Task: estimate the DFT-r2SCAN result for ZrPN3 in C2/c.
Answer: hole mass (at 17° from c) 0.74 m_e, hole mass (along b) 1.7 m_e and hole mass (at 17° from the normal to the bc plane) 4.7 m_e

Q: What does r2SCAN+U give for HoMn2O5 in Pbam?
A: The hole mass (along c) is 4.2 m_e and the hole mass (along a) is 4.4 m_e.

Q: What does r2SCAN+rVV10 give for KAlH4P4O14 in P-1?
A: The hole mass (at 9° from [1−11]) is 2.0 m_e, the hole mass (at 26° from the normal to the bc plane) is 6.2 m_e and the hole mass (at 7° from [111]) is 31 m_e.

Q: What does DFT-r2SCAN give for rubidium cobalt uranium nitride (RbCoUN3) in P21/m?
A: The hole mass (along b) is 1.7 m_e, the hole mass (at 8° from [101]) is 2.8 m_e and the hole mass (at 10° from [10−1]) is 9.6 m_e.

Q: What does DFT-r2SCAN give for orthorhombic NaBH4?
A: The hole mass (along a) is 2.9 m_e, the hole mass (along c) is 3.5 m_e and the hole mass (along b) is 4.0 m_e.

Q: What does DFT-r2SCAN give for silver gallium sulfide (Ag9GaS6) in P1?
A: The hole mass (at 19° from [110]) is 0.97 m_e, the hole mass (at 5° from [1−10]) is 1.4 m_e and the hole mass (at 18° from the normal to the ab plane) is 2.0 m_e.

Task: estimate the r2SCAN+U result for magnesium niobium vanadium oxide (MgNb4VO12) in P1.
Answer: hole mass (at 10° from the normal to the ac plane) 42 m_e

Q: What does DFT-r2SCAN give for La2SiO5 in C2/c?
A: The hole mass (normal to the bc plane) is 1.1 m_e, the hole mass (along c) is 6.1 m_e and the hole mass (along b) is 8.9 m_e.

Q: What does DFT-r2SCAN give for PbBeGeO4 in Cm?
A: The hole mass (along b) is 0.75 m_e, the hole mass (at 9° from the normal to the ab plane) is 4.3 m_e and the hole mass (at 9° from a) is 11 m_e.

Task: estimate the DFT-r2SCAN result for Na2HoWO4(PO4) in Ibca.
Answer: hole mass (along b) 9.2 m_e, hole mass (along a) 10 m_e and hole mass (along c) 25 m_e

Task: estimate the r2SCAN+rVV10 result for CdGa2Br2Cl6 in P-3.
Answer: hole mass (in the ab plane) 2.8 m_e

Q: What does r2SCAN+rVV10 give for BaSrSeS in R3m?
A: The hole mass (in the ab plane) is 0.96 m_e and the hole mass (along c) is 0.95 m_e.

Task: estimate the r2SCAN+rVV10 result for CsErSiS4 in P212121.
Answer: hole mass (along b) 1.0 m_e and hole mass (along a) 2.8 m_e

Q: What does r2SCAN+rVV10 give for Rb2TbHoTe4 in P2/m?
A: The hole mass (along b) is 0.37 m_e, the hole mass (along a) is 0.37 m_e and the hole mass (normal to the ab plane) is 2.5 m_e.

Q: What does r2SCAN+rVV10 give for MnGa2TeSe3 in P1?
A: The hole mass (at 12° from c) is 0.58 m_e, the hole mass (at 23° from the normal to the ac plane) is 2.3 m_e and the hole mass (at 7° from the normal to the bc plane) is 12 m_e.

Q: What does DFT-r2SCAN give for strontium gold oxide (SrAuO2) in C2/m?
A: The hole mass (along a) is 1.0 m_e, the hole mass (along b) is 1.6 m_e and the hole mass (along c) is 3.2 m_e.